First-principles data

Rb2K3AuO2Te (Pmm2); r²SCAN; wavenumber of the lowest-lying optical phonon at the Brillouin zone centre (negative if imaginary) 50.17 cm⁻¹; mean high-frequency relative permittivity 3.176; orientationally averaged refractive index in the long-wavelength limit 1.782
AuLiCu2 (P4/mmm); LDA; ΔH_f -0.19 eV per atom
Cd4HgS2Se3 (R3m); r2SCAN+rVV10; hole conductivity effective mass (directional harmonic mean) 0.195 m_e
MgTaN2 (I41/amd); HSE; atomic volume 10.1 Å³ per atom
In6PSb5 (C222), +2.25% shear strain between [100] and [010]; Hartree-Fock; calculated minimum direct band gap 5.174 eV
LaAgGa2Al (I-4m2); TM; calculated energy gap 0.00 eV
MgZnGe2As4 (I-4); LDA; atomic volume 23.5 Å³ per atom
Pb3PtS7Te (R3m); rev-vdW-DF2; polycrystalline shear modulus in the Voigt-Reuss-Hill approximation 4.64 GPa; VRH Young's modulus 13.16 GPa; elastic modulus C11 45.66 GPa; elastic modulus C12 24.37 GPa; elastic modulus C13 18.84 GPa; elastic modulus C33 31.97 GPa